Crystal  Method  Remark  Log10 of the desorption rate constant in s⁻¹ (200 °C)  Log10 of the desorption rate constant in s⁻¹ (300 °C)  Log10 of the desorption rate constant in s⁻¹ (400 °C)
AlCp adsorbed on Al/Cu-terminated η2-CuAl(001) (axes b < c < a)  detailed balance with unit sticking on r²SCAN+rVV10//rev-vdW-DF2  the same calculation in rev-vdW-DF2 missed its lab check on binding energies  1.5  3.9  5.6